Calculated properties

We ran rVV10 on trigonal GeSb4Te7 (+2.4% [1-100] uniaxial strain) (remark: doubtful: the gap is so narrow that the bands may be crossed or inverted) and found that its calculated smallest direct gap is 0.058 eV. We ran WC on monoclinic ZrTi2Pt3GeSi2 [Cm, monoclinic] and found that its calculated band-gap energy is 1.01 eV.